Simulation summary

Compound  System  Method  Remark  Kinetic barrier to reach the tetragonal polymorph [meV per formula unit]
Pca2_1 ZrO2:(Al,Ti) with 12.5% Al and 6.25% Ti on the cation sublattice and 3.12% charge-compensating V_O on the O sublattice  σ = 0, Zr26Al4Ti2O62 SQS (one configuration), homogeneous P reversal through P4_2/nmc  HSE06 on r²SCAN+rVV10 geometries  not checked against measurements; the tetragonal structure is distorted; the reversed state isn't stable  9.3
Pca2_1 Hf0.5Zr0.5O2:(La,Ga) with 6.25% La and 6.25% Ga on the cation sublattice and 3.12% charge-compensating V_O on the O sublattice  σ = 0, Hf14Zr14La2Ga2O62 SQS (one configuration), homogeneous P reversal through P4_2/nmc  HSE06 on r²SCAN+rVV10 geometries  not checked against measurements; the tetragonal structure is distorted; the reversed state isn't stable  19.8
polar orthorhombic (Pca21) ZrO2 with Ba on 3.12% of the cation sites and compensating vacancies on 1.56% of the O sites  (111) film at -1% biaxial strain, one quasi-random Zr31BaO63 cell, uniform polarization reversal through the tetragonal structure  HSE06 on r²SCAN+rVV10 geometries  not checked against measurements; the tetragonal structure is distorted; the reversed state isn't stable  34.8
polar orthorhombic (Pca21) ZrO2 with La on 12.5% of the cation sites, Ce on 6.25% of the cation sites and compensating vacancies on 3.12% of the O sites  stress-free, one quasi-random Zr26La4Ce2O62 cell, uniform polarization reversal through the tetragonal structure  HSE06 on r²SCAN+rVV10 geometries  not checked against measurements; the polar phase is strongly distorted; the reversed state isn't stable  5.5
Si-substituted Pca2₁ ZrO2, 6.25% of cation sites  σ = 0, Zr30Si2O64 SQS (one configuration), homogeneous P reversal through P4_2/nmc  HSE06 on r²SCAN+rVV10 geometries  not checked against measurements; the reversed state isn't stable  8.1